Calculated properties

With r2SCAN molecular dynamics, we obtain for a recoiling O atom in HfO2 (monoclinic baddeleyite structure, axes a < b < c, β = 99°, bonded to 3 Hf, 192-atom cell at 0 K, kicked along [-0.48 0.21 1], 46° from pointing at a bonded neighbour, on a line that passes 1.1 Å from the O atom 2.5 Å ahead, one trajectory after a recoil of 88.7 eV) a number of Hf lattice sites left unoccupied of 0.00, a number of O lattice sites left unoccupied of 1, a residual misplaced atom count (interstitial, shifted or anti-site) of 2, a number of atoms that replaced another atom of the same element of 2 and a final PKA distance d$_{final}$ from its starting site of 4.3 angstrom.